First-principles data

Compound	Case	Theory	Remark	Result
amorphous WO3	reaction W-O + H2S → W-SH + H-O of one molecule with one W-O bond, at one 1.94 Å bond picked for a low transition state, with the attacked W bonded to 5 O, and the leaving O to 2 W at an angle of 105° to the bond	transition-state theory on r2SCAN+rVV10	not checked against measurements; a learned potential made the glass; other bonds change too; its cells are open ones, with large voids; the attacked bond doesn't fully break; no tunnelling or back reaction	decadic logarithm of the kinetic prefactor in s⁻¹ with the zero-point vibrational term at 25 °C 14.4; decadic logarithm of the kinetic prefactor in s⁻¹ with the zero-point vibrational term at 400 °C 13.5; decadic logarithm of the kinetic prefactor in s⁻¹ with the zero-point vibrational term at 900 °C 13.3
hydrogenated amorphous silicon, with 10% H (modelled as H12Si108)	reaction Si-Si + H2S → Si-SH + H-Si of one molecule with one Si-Si bond, at one 2.41 Å bond picked as typical, with the attacked Si bonded to 4 Si, and the leaving Si to 4 Si at angles of 90°, 107° and 118° to the bond	transition-state theory on r2SCAN+rVV10	not checked against measurements; a learned potential made the glass; no tunnelling or back reaction	decadic logarithm of the kinetic prefactor in s⁻¹ with the zero-point vibrational term at 25 °C 14.2; log10 of the rate constant in s⁻¹ from the pre-reaction complex at 400 °C 4.3; decadic logarithm of the kinetic prefactor in s⁻¹ with the zero-point vibrational term at 400 °C 13.4; log10 of the rate constant in s⁻¹ from the pre-reaction complex at 900 °C 7.9; decadic logarithm of the kinetic prefactor in s⁻¹ with the zero-point vibrational term at 900 °C 13.2
SiN:H (Si-rich, amorphous, H content 13 at.%, model Si₅₂N₅₆H₁₆)	reaction Si-Si + H2 → Si-H + H-Si of one molecule with one Si-Si bond, one scissile bond of 2.6 Å chosen for a low-energy transition state, 2 N and 2 Si around the attacked Si, 1 N and 3 Si around the leaving Si at 109°, 112° and 126° to the scissile bond	transition-state theory on r2SCAN+rVV10	not checked against measurements; the glass is a bond-switching model; other bonds change too; no tunnelling or back reaction	decadic logarithm of the kinetic prefactor in s⁻¹ with the zero-point vibrational term at 900 °C 10.4
glassy GeSe	reaction Ge-Se + H2 → Ge-H + H-Se of one molecule with one Ge-Se bond, at one Ge–Se bond taken as typical, 2.4 Å long and at 96° to the leaving atom's other bond, attacked Ge coordinated to 2 Se and 2 Ge, leaving Se to 2 Ge	transition-state theory on r2SCAN+rVV10	not checked against measurements; a learned potential made the glass; no tunnelling or back reaction	decadic logarithm of the kinetic prefactor in s⁻¹ with the zero-point vibrational term at 25 °C 13.0; log10 of the rate constant in s⁻¹ from the pre-reaction complex at 400 °C -3.1; lg r at 400 °C (reaction frequency r per bond in s⁻¹, gas uptake equilibrated at 1 bar) -8.7; decadic logarithm of the kinetic prefactor in s⁻¹ with the zero-point vibrational term at 400 °C 12.2; log10 of the rate constant in s⁻¹ from the pre-reaction complex at 900 °C 3.1; lg r at 900 °C (reaction frequency r per bond in s⁻¹, gas uptake equilibrated at 1 bar) -2.0
hydrogenated amorphous silicon-carbon alloy (a-SiC:H) with 42 at.% H (model composition Si₄₀C₄₄H₆₀)	reaction Si-CH3 + H2S → Si-SH + CH4 of one molecule with one Si-CH3 bond, at one 1.85 Å bond chosen for a low-lying TS, where the attacked Si has 4 C neighbors and the leaving C has 3 H and 1 Si, at 105°, 111° and 116° to the bond	transition-state theory on r2SCAN+rVV10	not checked against measurements; the glass is a bond-switching model; no tunnelling or back reaction	decadic logarithm of the kinetic prefactor in s⁻¹ with the zero-point vibrational term at 900 °C 13.0
amorphous La2Si2O7	reaction Si-O + CH3OH → Si-OCH3 + H-O of one molecule with one Si-O bond, at one 1.66 Å bond picked as typical, with the attacked Si bonded to 4 O, and the leaving O to 2 Si at an angle of 118° to the bond	transition-state theory on r2SCAN+rVV10	not checked against measurements; a learned potential made the glass; other bonds change too; includes the molecule's move from another atom, where it may react more easily; no tunnelling or back reaction	decadic logarithm of the kinetic prefactor in s⁻¹ with the zero-point vibrational term at 25 °C 14.5; decadic logarithm of the kinetic prefactor in s⁻¹ with the zero-point vibrational term at 400 °C 13.6; decadic logarithm of the kinetic prefactor in s⁻¹ with the zero-point vibrational term at 900 °C 13.4